First-principles data

lithium magnesium mercury antimonide LiMgHgSb (F-43m, No. 216) by WC -> Poisson's ratio (Voigt–Reuss–Hill average) 0.289, polycrystalline longitudinal sound velocity 3.362 km s⁻¹, aggregate shear-wave velocity VS 1.831 km s⁻¹, Debye temperature from elastic wave velocities 220.9 K
Ba2SrAu (Amm2) by PBEsol -> Poisson's ratio (Voigt–Reuss–Hill average) 0.273, polycrystalline longitudinal sound velocity 2.349 km s⁻¹, aggregate shear-wave velocity VS 1.312 km s⁻¹, Debye temperature from elastic wave velocities 122.3 K
sodium cadmium phosphide NaCdP (F-43m, No. 216) by SOGGA -> Poisson's ratio (Voigt–Reuss–Hill average) 0.253, polycrystalline longitudinal sound velocity 4.642 km s⁻¹, aggregate shear-wave velocity VS 2.671 km s⁻¹, Debye temperature from elastic wave velocities 320.4 K
intermetallic Nb3Ni (Pm-3n, No. 223) by HSE06 -> Poisson's ratio (Voigt–Reuss–Hill average) 0.305, polycrystalline longitudinal sound velocity 6.010 km s⁻¹, aggregate shear-wave velocity VS 3.181 km s⁻¹, Debye temperature from elastic wave velocities 418.9 K
Rb2AuCl (Fm-3m) by HSEsol -> Poisson's ratio (Voigt–Reuss–Hill average) 0.280, polycrystalline longitudinal sound velocity 2.316 km s⁻¹, aggregate shear-wave velocity VS 1.280 km s⁻¹, Debye temperature from elastic wave velocities 133.4 K
barium titanium tin sulfide Ba2TiSnS6 (Fm-3m, No. 225) by PBEsol -> Poisson's ratio (Voigt–Reuss–Hill average) 0.289, polycrystalline longitudinal sound velocity 5.092 km s⁻¹, aggregate shear-wave velocity VS 2.775 km s⁻¹, Debye temperature from elastic wave velocities 322.9 K
aluminum iridium fluoride AlIrF6 (R-3, No. 148) by r2SCAN (remark: doubtful: two programs disagree under PBEsol) -> Poisson's ratio (Voigt–Reuss–Hill average) 0.186
Cu3Au-type VIr3 by PBEsol -> Poisson's ratio (Voigt–Reuss–Hill average) 0.230, polycrystalline longitudinal sound velocity 5.936 km s⁻¹, aggregate shear-wave velocity VS 3.517 km s⁻¹, Debye temperature from elastic wave velocities 484.9 K
intermetallic CaMgLa2 (Pmm2, No. 25) by PBEsol -> Poisson's ratio (Voigt–Reuss–Hill average) 0.286, polycrystalline longitudinal sound velocity 3.108 km s⁻¹, aggregate shear-wave velocity VS 1.702 km s⁻¹, Debye temperature from elastic wave velocities 177.5 K
MgTiZnPt (F-43m) by PBEsol -> Poisson's ratio (Voigt–Reuss–Hill average) 0.325, polycrystalline longitudinal sound velocity 4.758 km s⁻¹, aggregate shear-wave velocity VS 2.422 km s⁻¹, Debye temperature from elastic wave velocities 325.5 K
beryllium mercury sulfide BeHg3S4 (P-43m, No. 215) by PET-OMat-S (machine-learned potential) -> Poisson's ratio (Voigt–Reuss–Hill average) 0.323, polycrystalline longitudinal sound velocity 3.643 km s⁻¹, aggregate shear-wave velocity VS 1.863 km s⁻¹, Debye temperature from elastic wave velocities 218.1 K
intermetallic WRuCoNi (Pmmm, No. 47) by PBEsol -> Poisson's ratio (Voigt–Reuss–Hill average) 0.282, polycrystalline longitudinal sound velocity 6.093 km s⁻¹, aggregate shear-wave velocity VS 3.356 km s⁻¹, Debye temperature from elastic wave velocities 482.8 K
intermetallic ZrRuPtZn (Pmmm, No. 47) by PBEsol -> Poisson's ratio (Voigt–Reuss–Hill average) 0.327, polycrystalline longitudinal sound velocity 5.004 km s⁻¹, aggregate shear-wave velocity VS 2.538 km s⁻¹, Debye temperature from elastic wave velocities 341.2 K
beryllium copper iodide BeCu2I4 (I-42m, No. 121) by PBEsol (remark: doubtful: two programs disagree under PBEsol) -> Poisson's ratio (Voigt–Reuss–Hill average) 0.274
intermetallic TiMoAgAl (Pmmm, No. 47) by PBEsol -> Poisson's ratio (Voigt–Reuss–Hill average) 0.322, polycrystalline longitudinal sound velocity 5.768 km s⁻¹, aggregate shear-wave velocity VS 2.956 km s⁻¹, Debye temperature from elastic wave velocities 396.7 K
rubidium magnesium cadmium fluoride Rb2MgCdF6 (Fm-3m, No. 225) by PBEsol -> Poisson's ratio (Voigt–Reuss–Hill average) 0.287, polycrystalline longitudinal sound velocity 4.886 km s⁻¹, aggregate shear-wave velocity VS 2.672 km s⁻¹, Debye temperature from elastic wave velocities 359.1 K